Computed values

Nb2CS MAX phase by r²SCAN → phonon energy at which the cumulative resistivity at 77 K reaches 50% of its total 14 meV
orthorhombic FeTmO3, 600 K by r2SCAN+U → frequency at which the normalised accumulated lattice thermal conductivity reaches 50% 60 cm⁻¹, frequency at which the normalised accumulated lattice thermal conductivity reaches 90% 289 cm⁻¹